r-BN, sheet, 2 layers | r2SCAN+rVV10 (remark: doubtful) | EA: 1.06 eV; vs measured: BN (cubic, F-43m): electron affinity = -0.3 eV
Ca2SnO4 [Pbam], (010) surface, 9.7 Å film | GGA-PBEsol | EA: 2.47 eV
InGaNAs(112̄0) slab [R3m], 7.1 Å film | RPBE | EA: 4.18 eV
InGaSb2 [P3m1], (11-20) surface, 9.1 Å film | PBEsol+D3(BJ) | EA: 3.90 eV
Sc2InAl3N6 [P31m], (10-10) surface, 9.8 Å film | GGA-PBEsol | EA: 2.27 eV
In₃As₂Sb(100) slab [I4̄m2], 8.9 Å film | GGA-PBEsol | EA: 4.04 eV
zinc-blende AlP(110) slab [F4̄3m], 5.8 Å film | HSE | EA: 4.98 eV
GaPO₄(100) slab [I4̄], 4.9 Å film | r²SCAN | EA: 4.98 eV
Al₂PAs(112̄0) slab [R3m], 5.9 Å film | HSE | EA: 4.97 eV
PbSnTe₃(112̄0) slab [R3m], 4.3 Å film | optB88-vdW | EA: 4.93 eV
LiBiSeTe(100) slab [Pmn2₁], 8.9 Å film | r²SCAN | EA: 4.17 eV
Bi₂Te₃ [R3̄m], sheet, 3 layers | r2SCAN+D3(BJ) | EA: 4.38 eV; vs measured: Bi2Te3 (R-3m): electron affinity = 5.2 eV
Sb₂STe₂, sheet | HSE (remark: doubtful) | EA: 4.74 eV
WMoSe₄ [C2/m], sheet, 3 layers | rVV10 | EA: 4.09 eV
TiSiC₂(112̄0) slab [R3m], 9.5 Å film | GGA-PBEsol | EA: 3.53 eV
CdZnTe2 [R3m], (11-20) surface, 9.0 Å film | HSE06@PBE | EA: 3.55 eV
Ge₂Si(001) slab [C2/c], 6.5 Å film, hydrogen-capped | r²SCAN | EA: 3.39 eV
Pb4S2SeTe [C2/m], (100) surface, 21.1 Å film | PW91 | EA: 4.38 eV
chalcopyrite CuInS2 [I-42d], (110) surface, 5.9 Å film | PBE+D4 | EA: 4.25 eV; vs measured: CuInS2 (chalcopyrite, I-42d): electron affinity = 4.04 eV
Ge₂Sc₂Se₅ [P3̄m1], sheet, 2 layers | HSE | EA: 4.74 eV
SrF₂(010) slab [Pnma], 7.5 Å film | LDA | EA: 1.47 eV
GaAlNAs(112̄0) slab [P3m1], 7.1 Å film | GGA-PBEsol | EA: 4.08 eV
anti-K2NiF4-type Ca₄P₂O(100) slab, 11.3 Å film | PBE+D3(BJ) | EA: 2.63 eV
Ga₂AlAs₃(010) slab [Imm2], 6.0 Å film | LDA | EA: 5.12 eV